{"compound": "AgGaTeSe", "space_group": "#9", "method": "r2SCAN+rVV10", "average electron effective mass [m0]": 0.10}
{"compound": "Mn2GeC", "space_group": "#194", "method": "r2SCAN+SOC", "magneto-crystalline anisotropy energy density K_MCA [MJ/m³]": -0.56, "E_MAE [meV per magnetic atom]": -0.079}
{"compound": "Y3Pt2AuIn3", "space_group": "#189", "method": "DFT-r2SCAN", "average Bader volume of Y [Å3]": 15.4, "average Bader volume of Pt [Å3]": 29.2, "average Bader volume of Au [Å3]": 25.9, "average Bader volume of In [Å3]": 22.4}
{"compound": "La4BiSb2", "space_group": "I-42d", "method": "r2SCAN+rVV10", "DOS at the Fermi level [per eV per atom]": 1.09}
{"compound": "SrY2Ni4Ga2", "space_group": "C2/m", "method": "DFT-r2SCAN", "DOS at the Fermi level [per eV per atom]": 0.61}
{"compound": "beta-Zn3As2O6", "method": "DFT-r2SCAN", "formation energy [eV atom⁻¹]": -1.51}
{"compound": "C14H16B2F4N4", "space_group": "#14", "method": "r2SCAN+rVV10 shifted to the HSE06 gap", "computed offset of the absorption onset above the band gap [eV]": 0.08, "direct absorption onset at α = 10 μm⁻¹ [eV]": 2.58, "direct optical absorption coefficient α at λ = 589 nm [per μm]": 0.00, "theoretical maximum power conversion efficiency of a 0.5 μm thick solar cell from direct absorption [%]": 10.2}
{"compound": "Pt12CuZn3", "space_group": "#123", "method": "DFT-r2SCAN", "formation energy [eV atom⁻¹]": -0.31}